## GaBiIn2S6 (space group Cm)
MACE-MPA-0+D3(BJ) (machine-learned potential) results
remark: doubtful: the cell and its end members may not have kept one structure
energy of mixing from BiInS3 and GaInS3 in the Cmc21 structure: 72.06 meV/atom